Computed values

MgRhZn in I4mm, Ag substituting for Mg, 1 in 9 by r2SCAN+SOC (remark: doubtful) => substitution energy E_sub 0.70 eV